Calculated properties

## Al₂VO₄ [I4̄2d, tetragonal], gap: HSE06, wavelength: 589, thickness: 500
an independent-particle absorption spectrum (r2SCAN, shifted to HSE06's gap) results
calculated blueshift of the optical absorption onset from the electronic band gap: 0.96 eV
RI at 589 nm: 1.97
birefringence value (Δn) at λ = 589 nm: 0.017

## Sc4B3Bi [P-6m2]
DFT (r2SCAN) results
highest magnetic moment on any atom: 0.53 Bohr magnetons
magnetization: 0.00 T
absolute value of the spin polarization at E_F: 0.00 %
E(lowest non-FM order) − E(FM): -18 meV per magnetic atom

## WRu₃ [Pmma, orthorhombic]
DFT (r2SCAN) results
calculated energy band gap: 0.00 eV

## TiCrAs(112̄2) slab [P6̄2m, hexagonal]
DFT (r2SCAN) results
specific surface energy: 1.62 J m-2

## Au₂ZrOSe₄ [Pm, monoclinic]
r2SCAN+rVV10 results
net magnetic moment μ: 0.00 μ_B/atom

## MnSnS₂ [Pmn2₁, orthorhombic]
r2SCAN+rVV10 results
average volume per atom: 22.8 A^3/atom

## Y₂CoSnO₆ [R3, rhombohedral]
r2SCAN+U+rVV10 results
ρ: 5.98 g/cm^3
decomposition energy ΔE_d (compound minus competing phases): 75 meV/atom

## PbPtO3 [Fd-3m]
DFT (r2SCAN) results
average volume per atom: 13.8 A^3/atom

## CrTa₈Nb₇S₈ [P4mm, tetragonal]
r2SCAN+rVV10 results
incompressibility: 102 GPa

## rock-salt calcium telluride [Fm3̄m, cubic]
diffusion Monte Carlo on cohesion (with LDA's fixed nodes) results
atomisation energy per atom calculated with diffusion QMC: 4.05 eV atom⁻¹
experimental value: cohesive energy = 662 kJ/mol (heats of formation)

## Cu₃(BO₃)₂ (copper orthoborate) [C2/m, monoclinic]
r2SCAN+U results
ρ: 3.98 g/cm^3
decomposition energy ΔE_d (compound minus competing phases): 98 meV/atom

## Ti₅Mn₃C [P4/mmm, tetragonal]
DFT-PBEsol results
average volume per atom: 12.7 A^3/atom

## Mg₃AgSb₃ [R3̄m, rhombohedral]
r2SCAN+rVV10 results
net magnetic moment μ: 0.00 μ_B/atom

## Co₂Rh₄Be₂Al₃ [I4/mmm, tetragonal], double counting: fixed, bands: pbesol, kelvin: 600
PBEsol+DMFT at 600 K with a fixed double counting, paramagnetic results
charge gap of the paramagnetic DMFT solution: 0.0 eV
mass renormalisation factor within DMFT: 2.24
DMFT Sommerfeld coefficient C_el/T per formula unit: 71.0 mJ/(mol K²)
maximum persistent local moment μ_loc (one Cartesian component, paramagnetic DMFT): 0.82 Bohr magnetons
largest single-axis instantaneous local moment from dynamical mean-field theory: 1.58 Bohr magnetons

## TlPd2TiO5 [Pmmm]
DFT (r2SCAN) results
remark: the magnetic order is undecided
highest magnetic moment on any atom: 0.13 Bohr magnetons
magnetization: 0.00 T
absolute value of the spin polarization at E_F: 16 %
E(lowest non-FM order) − E(FM): 2.2 meV per magnetic atom

## BiAlO₃ [Cm, monoclinic], wavelength: 532
HSE06 with independent particles, at 532 nm results
index of refraction at λ = 532 nm (HSE06, if hν is below the direct bandgap): 2.29
Δn at 532 nm (HSE06 bands, for hν < direct E_g): 0.186